First-principles data

r²SCAN run on tetragonal CsMg₄P₃ (space group P4/mmm, no. 123) finished: lowest zone-centre optic mode frequency (negative when imaginary) = 41.34 cm^-1, ⟨ε∞⟩ = 5.799, long-wavelength index of refraction (isotropic average) = 2.408
PET-OMAD-S (machine-learned potential) run on hexagonal Na₂Cs (space group P6₃/mmc, no. 194) finished: lowest zone-centre optic mode frequency (negative when imaginary) = 19.82 cm^-1
HSE06 run on hexagonal Sr₄Ta₂O₉ (space group P6₃/m, no. 176) finished: lowest zone-centre optic mode frequency (negative when imaginary) = 31.12 cm^-1
HSE06+D3 run on monoclinic BClBrI (space group P2₁/m, no. 11) finished: lowest zone-centre optic mode frequency (negative when imaginary) = 13.74 cm^-1